First-principles data

Compound & Case & Functional & Remark & Log10 of the permeability in mol/(m s Pa) (dilute gas, 25 °C, median over 5 cells) & Log10 of the permeability in mol/(m s Pa) (dilute gas, 200 °C, median over 5 cells) & Log10 of the permeability in mol/(m s Pa) (dilute gas, 400 °C, median over 5 cells) & Log10 of the permeability in mol/(m s Pa) (dilute gas, 900 °C, median over 5 cells) \\
\hline
amorphous-phase La2Si2O7 & one He atom & transition-state theory on PBE0-D3(BJ) on r2SCAN+rVV10 geometries & not checked against measurements; a learned potential made the glass; uncertain by an order of magnitude or more; a real film may be far more permeable & -30.1 & -23.8 & -20.6 & -17.3 \\